Simulation summary

N2H4(a) + F(a) → NH2NH(a) + HF(a) on an ε-TaN(10-11) slab terminated by N atoms by RPBE//rev-vdW-DF2 (remark: a reactant or product has no intact minimum) -> activation barrier from the separately adsorbed reactants 1.67 eV
Mo(CH2CHCH2)Cp(CO)2 adsorbed on Mo(110) precovered with 4.6 NH per nm², 1.75 nm² cell by r2SCAN+rVV10//rev-vdW-DF2 (remark: the same calculation in rev-vdW-DF2 missed its lab check on clean surfaces; it may split as it lands) -> change in adsorption energy from the clean surface (positive if weaker) 0.49 eV